Simulation summary

Task: estimate the r2SCAN-D4//ωB97X-D3(BJ) result for the vapor-phase conversion of ReF6 and Si2H6 into ReHF5 and SiH3SiH2F by exchange of ligands (remark: not checked against measurements; strong spin-orbit coupling is left out).
Answer: Δ‡H at 298 K (doublet PES, referenced to separated reactants) 73.1 kJ/mol

Q: What does scalar-relativistic CCSD(T) give for an isolated pair of neutral As and Cs atoms (lowest electronic state found, head-on collision, by centre-of-mass energy) (remark: not checked against measurements)?
A: The minimum approach distance at an energy of 1 eV is 2.342 angstrom, the minimum approach distance at an energy of 3 eV is 2.092 angstrom, the minimum approach distance at an energy of 10 eV is 1.800 angstrom, the minimum approach distance at an energy of 30 eV is 1.520 angstrom, the minimum approach distance at an energy of 100 eV is 1.201 angstrom and the minimum approach distance at an energy of 300 eV is 0.925 angstrom.